DFT results

1. SnAg2Te3 (Cc, No. 9), Se replacing Te (Se_{Te}) (site 3 of 3), 1 in every 18 substituted: r2SCAN substitutional energy -0.21 eV
2. Zn4Rh3Mn (P4/mmm, No. 123), neutral Mn-on-Zn antisite (Mn_{Zn}) (next to 8 Rh and 6 Zn), 32-atom supercell, elemental reference states: MACE-MPA-0 (machine-learned potential) ΔE_f 0.22 eV
3. ZnCaSr4 (P4/mmm, No. 123): HISS mean atomic volume 46.3 Å³ per atom
4. NiRuHfSi2 (I-4m2, No. 119), (100) surface plane, d_slab = 3.8 Å: r²SCAN+rVV10 D(E) averaged from about 0.2 eV below to about 0.2 eV above E_F 0.425 states/eV per atom
5. PtNiFe (Cmcm, No. 63): r2SCAN magnetization M 1.43 μB per atom
6. AlAuSe2 (I-42d, No. 122): HSE06 theoretical band gap E_g 1.21 eV
7. W2S3Se (Cm, No. 8), isolated sheet, 1-layer: LDA (remark: doubtful) ionization energy 5.98 eV
8. Al3Ag2Sr (P6/mmm, No. 191), Zn replacing Ag (Zn_{Ag}), 1 in every 12 substituted: OFR2 (remark: doubtful: it includes the strain energy of another functional's geometry) substitutional energy 0.14 eV
9. InHgCsCl6 (P312, No. 149): r2SCAN mean atomic volume 34.6 Å³ per atom
10. Ba2GeO2S2 (P2_1/m, No. 11): MACE-MPA-0+D3(BJ) (machine-learned potential) formation energy from the elements -2.12 eV/atom
11. RuLaAsO (P4/nmm, No. 129): HSE06 D(E) averaged from about 0.4 eV below to about 0.4 eV above E_F 0.208 states/eV per atom
12. TlFrCl3 (Fm-3m, No. 225): r2SCAN mean atomic volume 35.2 Å³ per atom
13. InNbZr2 (P4/mmm, No. 123), (110) surface plane, d_slab = 12.4 Å: HSE12s+SOC D(E) averaged from about 0.2 eV below to about 0.2 eV above E_F 0.926 states/eV per atom
14. Zn5MgS5Se (R3m, No. 160), neutral native Zn interstitial (Zn_{i}), 36-atom supercell, elemental reference states: PBEsol (remark: doubtful: it relaxed to a cell whose proportions differ from the given one's by over 8%) ΔE_f 2.49 eV
15. ZnRh5Mo4 (P4/mmm, No. 123), (110) surface plane, d_slab = 5.8 Å: WC workfunction 4.37 eV
16. Pt3PdGe2 (Pmc2_1, No. 26), neutral Pt vacancy (V_{Pt}) (site 3 of 3), 24-atom supercell, elemental reference states: HSE06 (remark: doubtful: it includes the strain energy of another functional's geometry) ΔE_f 0.85 eV